tetragonal La2NiAl4Ge2 [I4/mmm], yttrium substituting for lanthanum (Y(La)), 1 out of 8 by PET-OMAD-S (machine-learned potential) => ΔE_sub 0.07 eV
cubic Cu3FeSe4 [P-43m], aluminum substituting for iron (Al(Fe)), 1 out of 4 by r2SCAN => ΔE_sub -0.74 eV
monoclinic CdGePAs [C2], aluminum substituting for germanium (Al(Ge)), 1 out of 10 by PET-OMAD-S (machine-learned potential) => ΔE_sub -0.60 eV
tetragonal Ca6Sn2NF [I4/mmm], antimony substituting for tin (Sb(Sn)), 1 out of 6 by PET-OMat-S (machine-learned potential) => ΔE_sub -0.33 eV